Simulation summary

a free-standing (111) film of 4 cation layers cut from polar orthorhombic (Pca21) ZrO2, polar axis c, with 4 H2O taken up on each face and 1 × (H⁺ taken off on the positive face and H⁺ added on the negative face) per 46 Å² cell | r²SCAN+rVV10 (remark: not checked against measurements) | specific surface energy (mean of both faces, relative to the crystal and free H2O at 0 K): -0.32 J m⁻² | E − E_ref (ref.: bulk monoclinic P21/c with isolated H2O at 0 K): -79.1 meV per cation | parent-crystal ΔE vs. bulk monoclinic (P21/c): 34.8 meV per cation | cumulative H2O adsorption energy per cell on the initially bare film (negative if energetically favoured): -10.712 eV
a free-standing (110) film of 8 cation layers cut from polar orthorhombic (Pca21) Hf0.5Zr0.5O2, polar axis c, Hf and Zr in alternate planes, with 1 × (O replaced by 2 F) on each face per 37 Å² cell | PBEsol on r²SCAN+rVV10 geometries (remark: not checked against measurements) | specific surface energy (mean of both faces, relative to the crystal and free HF and H2O at 0 K): 0.34 J m⁻² | relative energy (references: monoclinic P21/c bulk, free HF and free H2O, 0 K): 152.0 meV per cation | parent-crystal ΔE vs. bulk monoclinic (P21/c): 55.8 meV per cation | surface reaction energy for HF on the bare film, per O swapped for 2 F with H2O eliminated (negative if downhill): -2.886 eV | magnitude of the vacuum-level offset between the two faces: 0.00 eV